Simulation summary

Co2SbAsSe2 (P21, no. 4) | HSE | volume 16.7 Å³/atom